Formula & Space group & System & Method & Remark & Energy relative to the R3m order with 29% unlike pairs [meV/atom] \\
\hline
Mg3Zn4O7 & R3m & R3m order with 43% unlike pairs & SevenNet-l3i5 (machine-learned potential) & - & -2.877 \\
In4Ga3As7 & No. 160 & R3m-ordered, unlike-pair fraction 14% & DFT-r2SCAN & doubtful: it includes the strain energy of another functional's geometry & -0.563 \\